Simulation summary

Compound, Symmetry, System, Functional, Remark, Result
dissociation of adsorbed CH3CH(CH3)OH into adsorbed CH3C(CH3)OH and H on CH2CHCH2-precovered Rh(111) (3.0 CH2CHCH2 per nm²), -, slab area 1.01 × 10⁻¹⁴ cm² per cell, r2SCAN+rVV10//rev-vdW-DF2, the same calculation in rev-vdW-DF2 missed its lab check on clean surfaces' barriers; the slab's lower magnetic state isn't used; it binds differently on the clean surface, "change in apparent activation energy relative to the clean surface, both measured from the gas phase 0.43 eV"
α-aluminum(III) oxide, -, "Na substitutional on Al (Na_Al), charge +1, spin 3/2, about C3 symmetry, nucleus: Al with 6 O at 1.83 to 2.00 Å, 1.86 Å from the atom with the most spin, mean of 3 alike", hybrid DFT (HSE06), "the ground state is unsure; the sign means little, as η is near 1", ²⁷Al nuclear quadrupole coupling constant (NQCC) -2.15 MHz; quadrupolar asymmetry parameter η_Q 0.98
monoclinic zirconium(IV) oxide, "P2_1/c, #14", "Sr substitutional on Zr (Sr_Zr), net spin moment: 1 μB for charge -1, 0 μB for charge -2", DFT (r2SCAN), "one charge is never the lowest (negative U); such barriers missed their lab check, and real ones can be far lower", "ΔE_b for electron capture, q = -1 (classical, from potential energy curves along the configuration coordinate) 0.74 eV"
borosilicate glass with an atomic ratio B:Si = 4:15 (modeled as Si30B8O72), -, "reaction Si-O + H2 → Si-H + H-O of one molecule with one Si-O bond, site selected as typical, Si–O distance 1.63 Å, first shell of 4 O for the attacked Si and 2 Si for the leaving O, Si–O–Si = 126°", r2SCAN on r2SCAN+rVV10 geometries, the same calculation in r2SCAN+rVV10 missed its lab check on reaction energies; the glass is a bond-switching model, energy of the product minus that of the free molecule plus the empty glass 1.60 eV
vanadium(III) nitride, "P-6m2, #187", migration of the Au interstitial, DFT (r2SCAN), -, q_Bader(Au) at the transition state 0.04 e; μ(Au) at the transition state 0 μB; defect relaxation volume in the saddle-point configuration 25.1 Å3; shortest Au-N interatomic distance at the saddle point 2.14 Å; shortest Au-V interatomic distance at the saddle point 2.49 Å
Hf-for-Ta substitution in amorphous Ta75Si25, -, avg. over sites, RPBE on r2SCAN geometries, not checked against measurements; a learned potential made the glass, E_f of the substitutional defect relative to bulk Hf and bulk Ta 0.29 eV
polar orthorhombic (Pca21) HfO2 with Ca on 6.25% of the cation sites and Nb on 12.5% of the cation sites, -, "stress-free, one quasi-random Hf26Nb4Ca2O64 cell, single domain, axis 1 the long one and 3 along the polarization as counted from fluorite", r2SCAN+rVV10, not checked against measurements; linear only in small strains, piezoelectric coefficient e33 -1.44 C/m²; piezoelectric coefficient e31 -1.63 C/m²; piezoelectric coefficient e32 -1.51 C/m²; piezoelectric coefficient e15 -0.10 C/m²; piezoelectric coefficient e24 1.28 C/m²
AlP (F-43m) with Cd on 6.25% of the Al sites (1.5×10²¹ cm⁻³), -, "periodic array of neutral dopants, at the undoped r2SCAN lattice, no spin-orbit coupling", TASK on r2SCAN geometries, "not checked against measurements; the mass is rough, as the band is strongly mixed", band velocity renormalization v/v_undoped at the Fermi surface (corrected for Brillouin-zone folding) 0.94
the aqueous cleavage of the Si-N bond of Si(OPO(OH)2)(OH)2-NHSiH3 (a cluster model of nitride in phosphoric acid) by H2PO4⁻, -, "3 further explicit waters, etchant at 1 mol/L, associative path", r2SCAN-D4/SMD//B3LYP-D4, this method missed its lab check; ωB97M-V's Si-N barriers are far below those from measured etch rates, Gibbs free energy barrier at 25 °C (largest rise from the reactants or any preceding minimum) 36.5 kJ mol⁻¹; decadic logarithm of the Eyring–Polanyi rate per bond in s⁻¹ at 25 °C with etchant at 1 mol dm⁻³ 6.4
unmodified aluminum (111), -, "ordered monolayer of the alcohol C8H18O (R-OH → RO* + ½ H2, R = octyl), 4.15 molecules/nm², 2 per cell", rev-vdW-DF2, -, number of gauche defects in the tails 0 per cell; mean number of adsorbate–substrate bonds 2 per molecule; average O–Al bond length (molecule–surface) 1.94 Å
zero-bias junction of FE Hf0.5Zr0.5O2(001) (Pca2_1) with O-terminated RuO2(100) on both sides, -, "8 cation planes thick, ordered alloy, rutile RuO2 strained to fit the film, abrupt single-domain model, polarization counted from cubic fluorite, with 1/2 N added for each outermost cation at its top interface, polarized toward the top interface", PBEsol with a finer k-mesh on r2SCAN+rVV10 geometries, not checked against measurements; an energy is sensitive to spin; the reference film became distorted at an interface; includes any change in the interface's reconstruction, "nitrogen addition energy measured from the stoichiometric interface, with an uncorrected N2 reference at 0 K 1.24 eV per N added"
cubic yttrium sesquioxide, -, "F–F defect pair (F_O–F_O), charge -1, spin 1/2, about C1 symmetry, nucleus: F with 4 Y at 2.34 to 2.49 Å and 1 F at 2.49 Å, part of the defect, 2.34 Å from the atom with the most spin", PBEsol on HSE06 geometries, -, spin-up minus spin-down electron count in the atom's Voronoi cell 0.005 electrons
Cs single atom + V_S(top) in free-standing 1T-TiS2 monolayer, -, "in its adsorbed configuration, reached from the upper face", r2SCAN+rVV10, this method missed its lab check, z (mid-plane of the sheet = 0) 3.21 Å
amorphous 1:4:1 indium-gallium-zinc oxide, -, "O atom (neighbours Ga at 1.80 Å (which has 4 O), Zn at 1.91 Å (4 O), In at 2.39 Å (5 O)), melt-quench model no. 8, without defects, 1 eV smearing, energy calibration from the experimental ZnO peak position", LAK with a full core hole on r2SCAN geometries, such values missed their lab check; a learned potential made the glass, "onset energy of the oxygen K-edge NEXAFS spectrum at the 0.25 Mb level 531.52 eV; O K-edge XAS intensity-weighted average energy (IWAE, 528–548 eV) 538.38 eV; photon energy of the 1st of 5 absorption maxima at the oxygen K edge 533.2 eV; energy position of oxygen K-edge XANES peak 2 of 5 535.9 eV; O K-edge absorption peak energy (3rd of 5 peaks) 538.0 eV; O K-edge XAS peak position (4th of 5 peaks) 543.1 eV"
hexagonal lanthanum sesquioxide, "P-3m1, #164", "Al–vacancy defect pair (Al_La–V_La), charge -3, C1 but nearly Cs symmetry, local vibrational mode: the highest of 4", HSE06 at r2SCAN's lattice, "its lab check passed, but had no case like this", harmonic frequency 695 1/cm
Pca2_1 Hf0.5Zr0.5O2 (111) slab in vacuum (6 cation layers), -, "polar axis c, Hf and Zr in alternate planes, with 1 × (OH⁻ added on the positive face and H⁺ added on the negative face), doped with 2 La for Hf and 1 O vacancy per 45 Å² cell, dopants in the outermost cation layer at the polarization's positive face", r2SCAN+rVV10, not checked against measurements; sensitive to the arrangement of H, doping-induced shift of the vacuum level at the positive polar face relative to that at the negative polar face -1.31 eV
reaction Ir(C2H4)2(acac)* → Ir(C2H4)(acac)* + C2H4* on Ir(111) precovered with 5.6 NH per nm², -, "1.61 nm² cell, acac: acetylacetonate", r2SCAN+rVV10//rev-vdW-DF2, "the same calculation in rev-vdW-DF2 missed its lab check on clean surfaces' barriers; the layer has a lower arrangement that the search missed; the layer rearranges into a higher form than its reference, and a lower one may exist; the search may have missed a lower arrangement of the layer; the clean surface's value is doubtful; it binds differently on the clean surface", "change in apparent activation energy relative to the clean surface, both measured from the gas phase 1.80 eV"
the gas-phase ion-pair formation e⁻ + SbH2(NHtBu) → SbH(NHtBu)⁺ + H⁻ + e⁻, -, -, PBE0-D3(BJ)//ωB97X-D3(BJ), not checked against measurements, minimum energy thermochemically required for the reaction at 0 K 8.67 eV
amorphous 2:1:3 indium-gallium-zinc oxide, -, "O atom (bonded to 1 In, 1 Ga and 2 Zn; 3.78 Å from the defect) at two interstitial H from a split H2 (charge 0; as one H on metal and a hydroxyl; the metals nearest to either H are Zn at 1.7 Å, Zn at 1.8 Å, Zn at 2.2 Å, In at 2.6 Å and In at 2.8 Å)", DFT (r2SCAN), not checked against measurements; a learned potential made the glass; with the core hole its sign may differ, initial-state O 1s core-level binding energy shift relative to the O average in the defect-free film -0.23 eV; initial-state O 1s core-level shift (CLS) from the same atom's binding energy in the pristine structure 0.01 eV
ferroelectric orthorhombic hafnium(IV) oxide, -, "N–Ta defect pair (N_O–Ta_Hf), charge +1, spin 1/2, on the O site with 3 Hf at a mean 2.10 Å, about C1 symmetry, nucleus: O with 1 Ta at 2.14 Å and 3 Hf at 2.16 to 2.28 Å, 2.63 Å from the atom with the most spin", hybrid DFT (HSE06), the electron may be partly the host's own, ¹⁷O HFC principal value A_ii (lowest in magnitude) -10.6 MHz; principal component of A(¹⁷O) with the second-largest magnitude -10.7 MHz; ¹⁷O A-tensor eigenvalue of largest magnitude -32.6 MHz; core spin-polarisation contribution to A_iso(¹⁷O) 5.70 MHz
Ge–O bond cleavage in Ge(OH)3-OH by HF with H3O⁺ in aqueous solution, -, "reactants plus 3 explicit H2O, preformed etchant complex conc. 1 M, associative mechanism", LC-ωPBE-D3(BJ)/SMD//B3LYP-D4, this method missed its lab check, Gibbs free energy barrier at 25 °C (largest rise from the reactants or any preceding minimum) 39.1 kJ mol⁻¹; per-bond log10 TST rate (rate in s⁻¹) for 1 M preassociated etchant at T = 25 °C 6.0
a-In-Ga-O (cation ratio In:Ga = 1:5), -, "Ga atom (neighbours O at 1.76, 1.82, 1.85 and 1.88 Å; nearest metal Ga at 3.05 Å; 2.88 Å from the defect) at an O vacancy (charge +2; the missing O was bonded to 2 Ga; nearest metals Ga at 2.7 Å, Ga at 2.7 Å, Ga at 2.9 Å, Ga at 2.9 Å and Ga at 3.4 Å)", r2SCAN ΔSCF, "not checked against measurements; a learned potential made the glass; includes a lasting rearrangement of the glass; without the cell's charged background, about 0.2 eV higher per unit of positive charge", ΔE_B(Ga 2p) with respect to the pristine-film Ga average -0.45 eV
a shorted capacitor of monoclinic (P21/c) ZrO2 (001) between N-ended TiN(111) electrodes, -, "8 cation planes thick, clamped to the polar phase's lattice, twofold axis a along the polar phase's long axis, rock-salt TiN strained to fit the film, abrupt single-domain model", r2SCAN+rVV10, "not checked against measurements; the film didn't stay uniform, so its phase and any polarization are only the starting ones; an electrode reconstructed; an electrode reconstructed in the reference capacitor", excess energy over the otherwise identical capacitor with a polar film -19 meV per formula unit
interphase-boundary diffusion of Ag along coincidence-matched Cu(111)/N-terminated WC-prototype TaN(0001), -, "4:3 coincidence cell, rotation angle 30°, TaN strained by -0.6% and -0.6%", RPBE, the same calculation in r2SCAN missed its lab check; an idealized interface, energy of substitutional Ag relative to the lowest-energy Ag configuration there 0.00 eV; ΔE(Ag_Cu–V_Cu) vs. the lowest-energy Ag configuration there 0.12 eV
"AlN(0001), with three F for every four top Al atoms", -, "surface Al atom (bonded to 3 N, and to N of the adsorbate; 1.9 Å below the adsorbate-free surface's top heavy atom) beside intact adsorbed aniline, coverage 1.00 per nm²", r2SCAN ΔSCF on r2SCAN+rVV10 geometries, "its lab check passed, but had no case like this; the slab has an unscreened polarization field; the slab's own field lowers the top's lines by roughly 0.55 eV against the substrate's; its calibration, in a metal, may not carry over; a bond of the surface opens", "E_B(Al 2p3/2) (adsorbate-free surface E_vac = 0, calibrated to one experimental line) 80.10 eV"
Ge(111) surface with each topmost Ge atom bonded to one H atom, -, "etch step (*Ge)GeF3 + HCl(g) → *GeH + GeClF3(g) (HCl breaking the last Ge-Ge back bond; once the site has reacted with 2 HF), simulation box with 1.25 nm² in-plane area", transition-state theory on HSE06-D3(BJ)//r2SCAN+rVV10, r2SCAN+rVV10 missed its lab check on barriers; its electronic state is in doubt, log₁₀ of the barrier-crossing rate (s⁻¹ per free site) from the gas phase at 25 °C and 1 Torr -26.7; log₁₀ of the barrier-crossing rate (s⁻¹ per free site) from the gas phase at 250 °C and 1 Torr -13.9; log₁₀ of the barrier-crossing rate (s⁻¹ per free site) from the gas phase at 600 °C and 1 Torr -6.9; log10(k/s⁻¹) for barrier crossing from the adsorbed state at 25 °C -22.4; log10(k/s⁻¹) for barrier crossing from the adsorbed state at 250 °C -7.5; log10(k/s⁻¹) for barrier crossing from the adsorbed state at 600 °C 0.5
V_O–2H complex near the a-Al2O3/β-Ga2O3(-201) interface, -, 3.1 Å from interface 1 on the amorphous Al2O3 side, HISS, one site in one model; a lower structure may be missing; the passivant doesn't stay bonded at the defect; its depth differs with its charge; not checked against measurements, binding energy (positive if bound) relative to 2 free H atoms (Fermi level at the VBM of β-Ga2O3) 12.22 eV; binding energy (positive if bound) relative to 2 free H atoms (Fermi level at mid-gap of β-Ga2O3) 6.87 eV
ordered Hf0.5Zr0.5O2, "P-1, #2", "K in an interstitial position (K_i), chemically ordered alloy, growth conditions giving the lowest formation energy, Δμ(K) = -0.03 eV with respect to elemental K", r2SCAN with HSE06 band edges, a lower state may be missing; the defect may not keep this charge in a larger cell; not checked against measurements, "formation energy (charge -1, Fermi level at VBM) 11.45 eV; formation energy (charge -3, Fermi level at VBM) 22.35 eV"
rock salt GaN with Be on 4.17% of the cation sites and Ti on 4.17% of the cation sites, -, "stress-free, one quasi-random Ga44Be2Ti2N48 cell", HSE06 on r2SCAN+rVV10 geometries, this method missed its lab check, calculated energy band gap (counting any defect levels) 2.17 eV
extra Ni atom in densified amorphous SiO2, -, "total cell charge +2, mean over cells of the lowest-energy site", DFT (r2SCAN), this method missed its lab check; the glass is a bond-switching model, shortest Ni–X distance (X = any atom) 2.02 Å
interstitial H in amorphous InGaZnO4 (cooled at 270 K/ps), -, -, HISS, "a learned potential made the glass; the activation energy is too high, to judge by measurements", "standard deviation over samples of the barrier to long-range migration out of the deepest site, charge state +1 0.22 eV"
H2* → 2 H* on Ru(0001) with 2.5 nm⁻² of preadsorbed MeCp, -, slab area 1.59 × 10⁻¹⁴ cm² per cell, rev-vdW-DF2, this method missed its lab check on clean surfaces' barriers; the clean surface's cell may differ in width, "change in apparent activation energy relative to the clean surface, both measured from the gas phase 0.13 eV"